We ran r2SCAN+SOC on the (100) surface plane of MgPb4S4Se (C2/m) (11.8 Å thick film) (remark: doubtful: it includes the strain energy of another functional's geometry) and found that its γ_surf is 0.3 J/m2.
We ran r²SCAN on the (11-20) surface plane of W2Al (P-3m1) (11.1 Å thick film) and found that its N(E) within ~0.2 eV of EF is 0.529 states/eV per atom.
When the neutral Rb vacancy in RbMg4Sb3 (P4/mmm) (32-atom supercell) is calculated with PBEsol, the calculated largest spacing between adjacent energy levels near the Fermi level is 0.778 eV and the calculated energy gap between occupied and unoccupied states is 0.000 eV.
When the (11-20) surface plane of AuGaS2 (R-3m) (3.6 Å thick film) is calculated with r²SCAN, the γ_surf is 0.1 J/m2.